First-principles data

Within r2SCAN, Ca$_{2}$RhIrGa [Imm2, no. 44] is found to have a C$_{11}$ of 158 GPa, a C$_{12}$ of 51.7 GPa, a C$_{13}$ of 100 GPa, a C$_{22}$ of 124 GPa, a C$_{23}$ of 45.9 GPa and a C$_{33}$ of 190 GPa. Within r2SCAN, La6Pd2In [Immm] is found to have a plasma energy ħω_p of 2.08 eV, a √⟨v_F²⟩ of 2.52 ×10⁵ m/s, a λ × ρ$_{0}$ of 30.6 ×10⁻¹⁶ Ω m², an ω$_{p}$,min of 2.02 eV, a ħω_p (max) of 2.18 eV and a ρλ product along the best axis of 29.3 ×10⁻¹⁶ Ω m². SrSbAs [P2$_{1}$/m, no. 11] was studied in r2SCAN+rVV10, where its occupation n_5s per Sb atom equals 1.8, its E$_{F}$-referenced center of mass of the occupied Sb 5s partial DOS equals -9.03 eV, its occupation n_5p per Sb atom equals 3.7, its E$_{F}$-referenced center of mass of the occupied Sb 5p partial DOS equals -2.44 eV, its occupation n_4s per As atom equals 1.8 and its E$_{F}$-referenced center of mass of the occupied As 4s partial DOS equals -10.78 eV. Pa$_{6}$BCl$_{15}$ [Im$\bar{3}$m, no. 229] was studied in r2SCAN+rVV10, where its calculated bandgap energy equals 0.54 eV. Ag$_{3}$As$_{2}$Se$_{4}$ [C2/c, no. 15] was studied in r2SCAN, where its mean Bader atomic volume of silver equals 19.8 Å3, its mean Bader atomic volume of arsenic equals 21.3 Å3 and its mean Bader atomic volume of selenium equals 26.6 Å3. Within r2SCAN, Pd2PtSb [F-43m] is found to have an ε$_{1}$ at 633 nm of -6.7 and an imaginary part of the dielectric function at 633 nm of 9.2. RbClO4 [Pnma] was studied in r2SCAN, where its electron DOS mass m$_{de}$ equals 0.57 mₑ, its 300 K effective density of conduction-band states N$_{C}$ equals 1.1e+19 per cm³, its gap to the next-higher conduction band equals 1.06 eV, its effective mass of holes equals 21 mₑ, its density-of-states mass m$_{d}$* for holes equals 23 mₑ and its effective density of states for holes at T = 300 K equals 2.8e+21 per cm³. C$_{15}$H$_{13}$ClI$_{2}$N$_{2}$O$_{3}$ [P$\bar{1}$, no. 2] was studied in r2SCAN+rVV10, where its occupation n_2p per N atom equals 3.3, its centre of gravity of the occupied N 2p states with respect to the top of the valence band equals -5.83 eV, its occupation n_5p per I atom equals 4.9, its centre of gravity of the occupied I 5p states with respect to the top of the valence band equals -1.95 eV, its occupation n_3p per Cl atom equals 5.1 and its centre of gravity of the occupied Cl 3p states with respect to the top of the valence band equals -3.61 eV.